Computed values

1. ordered Cd<sub>0.25</sub>Hg<sub>0.25</sub>Zn<sub>0.5</sub>S in P-42m, gold-on-zinc substitution, on 1 of 8 sublattice sites: PET-OMat-S (machine-learned potential) energy of substitution 2.3 eV
2. In<sub>3</sub>S<sub>4</sub> in I4<sub>1</sub>/amd, zinc-on-indium substitution (6-fold site), on 1 of 12 sublattice sites: PBEsol+D3(BJ) (remark: doubtful: it includes the strain energy of another functional's geometry) energy of substitution -0.5 eV
3. SnVW in I4/mmm, tantalum-on-vanadium substitution, on 1 of 10 sublattice sites: DFT-PBEsol energy of substitution 0.3 eV
4. HfRhPtAl in I-4m2, Si substituting for Al, 1 in 8: DFT-PBEsol energy of substitution 0.8 eV
5. Al<sub>2</sub>As<sub>4</sub>Ba<sub>2</sub>Mg in P-1, silver-on-magnesium substitution, on 1 of 4 sublattice sites: r2SCAN+D3(BJ)-ATM (remark: doubtful) energy of substitution 1.9 eV
6. Hf<sub>3</sub>S<sub>3</sub>Se<sub>2</sub>Te in P3m1, arsenic-on-tellurium substitution, on 1 of 4 sublattice sites: r2SCAN+D3(BJ)-ATM (remark: doubtful) energy of substitution 1.0 eV
7. tantalum diboride in P-3m1, yttrium-on-tantalum substitution, on 1 of 18 sublattice sites: r2SCAN+SOC energy of substitution -0.2 eV
8. RuSc<sub>2</sub>Zn<sub>4</sub> in P4/nmm, gallium-on-zinc substitution, on 1 of 16 sublattice sites: r2SCAN+rVV10 energy of substitution -0.4 eV
9. rock-salt InAs in Fm-3m, W substituting for In, 1 in 16: r2SCAN+D3(BJ)-ATM (remark: doubtful: it includes the strain energy of another functional's geometry) energy of substitution 1.3 eV
10. NiAs-type SnCu in P63/mmc, Ga substituting for Sn, 1 in 16: AM05 (remark: doubtful: it includes the strain energy of another functional's geometry) energy of substitution 0.1 eV
11. MoNbW<sub>4</sub> in C2/m, zirconium-on-tungsten substitution (next to 2 Mo, 1 Nb and 5 W), on 1 of 24 sublattice sites: DFT-r2SCAN energy of substitution 0.4 eV
12. Mg2Pb3S5 in C2/m, Na substituting for Mg, 1 in 6: rev-vdW-DF2 (remark: doubtful: it includes the strain energy of another functional's geometry) energy of substitution 1.1 eV
13. rock-salt indium(II) selenide, lutetium-on-indium substitution, on 1 of 16 sublattice sites: r2SCAN+SOC (remark: doubtful: it includes the strain energy of another functional's geometry) energy of substitution -3.0 eV
14. Cd<sub>6</sub>STe<sub>5</sub> in C222, selenium-on-tellurium substitution (site 1 of 3), on 1 of 20 sublattice sites: DFT (LDA) (remark: doubtful: it includes the strain energy of another functional's geometry) energy of substitution -0.5 eV
15. Nb2Fe3Co in P63/mmc, Cu substituting for Fe, 1 in 18: DFT-PBEsol energy of substitution 0.7 eV
16. La5Ru2Au in Fmmm, Co substituting for Ru, 1 in 8: DFT-PBEsol energy of substitution 0.5 eV
17. tetragonal SrTiO3 in I4/mcm, Ir substituting for Sr, 1 in 8: DFT-PBEsol energy of substitution 11.1 eV
18. NiPRh in P31m, arsenic-on-phosphorus substitution (3-fold site), on 1 of 9 sublattice sites: DFT-PBEsol energy of substitution 0.8 eV
19. Pt<sub>4</sub>Sc<sub>5</sub>Sn in P4/mmm, zirconium-on-scandium substitution (site 3 of 3), on 1 of 20 sublattice sites: DFT-PBEsol energy of substitution 0.5 eV
20. Ag<sub>8</sub>AuIn<sub>3</sub> in P3m1, nickel-on-silver substitution (site 7 of 8), on 1 of 32 sublattice sites: r2SCAN+rVV10 (remark: doubtful: it includes the strain energy of another functional's geometry) energy of substitution 0.8 eV
21. α-BO<sub>7</sub>PZn<sub>3</sub>, sulfur-on-oxygen substitution (site 1 of 9), on 1 of 28 sublattice sites: DFT-PBEsol energy of substitution 3.0 eV
22. Au<sub>4</sub>In<sub>2</sub>SbSn in I4/mmm, gallium-on-tin substitution, on 1 of 4 sublattice sites: DFT-r2SCAN (remark: doubtful) energy of substitution -0.1 eV
23. trilead tetraoxide in Pbam, hafnium-on-lead substitution (site 1 of 2), on 1 of 12 sublattice sites: DFT-PBEsol energy of substitution -7.1 eV
24. BaBi<sub>4</sub>In in F-43m, magnesium-on-indium substitution, on 1 of 4 sublattice sites: rev-vdW-DF2 (remark: doubtful: it includes the strain energy of another functional's geometry) energy of substitution 0.3 eV
25. Ir<sub>2</sub>PdY<sub>4</sub> in R-3m, lutetium-on-yttrium substitution (7-fold site), on 1 of 16 sublattice sites: vdW-DF-cx (remark: doubtful: it includes the strain energy of another functional's geometry) energy of substitution -0.1 eV
26. AuIn<sub>2</sub> in Fm-3m, vanadium-on-gold substitution, on 1 of 8 sublattice sites: DFT-HSE06 energy of substitution 1.4 eV
27. InSnZn in F-43m, gallium-on-zinc substitution, on 1 of 8 sublattice sites: r2SCAN+SOC (remark: doubtful: it includes the strain energy of another functional's geometry) energy of substitution 0.2 eV
28. IrO<sub>4</sub>Sc in P2<sub>1</sub>/c, palladium-on-iridium substitution, on 1 of 8 sublattice sites: DFT-r2SCAN (remark: doubtful: a missing or small moment may come from starting with too little spin, or none) energy of substitution 1.5 eV
29. ordered SnGe<sub>0.5</sub>Si<sub>1.5</sub>N<sub>4</sub> in Cm, carbon-on-nitrogen substitution (site 1 of 6), on 1 of 16 sublattice sites: r2SCAN+rVV10 (remark: doubtful: it includes the strain energy of another functional's geometry) energy of substitution 3.4 eV
30. As<sub>4</sub>Ca<sub>2</sub>NbNi<sub>3</sub> in C222, scandium-on-calcium substitution, on 1 of 6 sublattice sites: DFT-r2SCAN energy of substitution 0.4 eV
31. ordered Sn<sub>0.6</sub>Ge<sub>0.4</sub> in Cm, indium-on-tin substitution (site 6 of 6), on 1 of 18 sublattice sites: DFT-HSE06 (remark: doubtful: it includes the strain energy of another functional's geometry) energy of substitution -0.1 eV
32. Mn<sub>3</sub>Ta in P3m1, lead-on-tantalum substitution (next to 13 Mn and 3 Ta), on 1 of 9 sublattice sites: SevenNet-0 (machine-learned potential) (remark: not the ground state) energy of substitution 3.2 eV